Calculated properties

formula; system; method; remark; work function of the uncoated surface [eV]
bare Al(111); ordered monolayer of the phosphonic acid C12H24F3O3P (R-PO(OH)2 → RPO3H* + ½ H2, R = 12,12,12-trifluorododecyl), 4.15 molecules per nm², 2 per cell; optB88-vdW on rev-vdW-DF2 geometries; "not checked against measurements; noisy by about 0.05 eV"; 4.21
bare WC(0001), ending in W; ordered monolayer of the carboxylic acid C19H38O2 (R-COOH → RCOO* + ½ H2, R = octadecyl), grafting density 4.55 molecules/nm², 1 per simulation cell; r2SCAN+rVV10 on rev-vdW-DF2 geometries; not checked against measurements; 5.15
bare Nb(110); ordered monolayer of the carboxylic acid C5H10O2 (R-COOH → RCOO* + ½ H2, R = butyl), 4.34 molecules per nm², 1 per cell; BEEF-vdW on rev-vdW-DF2 geometries; not checked against measurements; 4.68
pristine Rh(111); ordered monolayer of the phosphonic acid C12H24F3O3P (R-PO(OH)2 → RPO3H* + ½ H2, R = 12,12,12-trifluorododecyl), grafting density 3.22 molecules/nm², 1 per simulation cell; optB88-vdW on rev-vdW-DF2 geometries; "not checked against measurements; noisy by about 0.05 eV"; 5.47
bare (001) face of tetragonal W2N adopting the β-Mo2N structure; ordered monolayer of the amine C18H39N (R-NH2 → RNH2*, R = octadecyl), grafting density 5.46 molecules/nm², 1 per simulation cell; BEEF-vdW on rev-vdW-DF2 geometries; not checked against measurements; 4.18
pristine Ir(111); ordered monolayer of the carboxylic acid C13H23F3O2 (R-COOH → RCOO* + ½ H2, R = 12,12,12-trifluorododecyl), grafting density 3.14 molecules/nm², 1 per simulation cell; rev-vdW-DF2; not checked against measurements; 5.79
pristine Cu(110); ordered monolayer of the phosphonic acid C8H19O3P (R-PO(OH)2 → RPO3H* + ½ H2, R = octyl), grafting density 3.72 molecules/nm², 1 per simulation cell; BEEF-vdW on rev-vdW-DF2 geometries; not checked against measurements; 4.66
pristine Ni(111); ordered monolayer of the thiol C12H26S (R-SH → RS* + ½ H2, R = dodecyl), grafting density 3.85 molecules/nm², 1 per simulation cell; optB88-vdW on rev-vdW-DF2 geometries; "not checked against measurements; noisy by about 0.05 eV"; 5.39